Compound; System; Theory; Minimum Hirshfeld spin population on a single methoxide ligand; Maximum Hirshfeld spin population on a single methoxide ligand
gaseous SnMe(OMe)3⁻; doublet, anion of: trimethoxo(methyl)tin; ωB97X-D3(BJ); 0.03; 0.18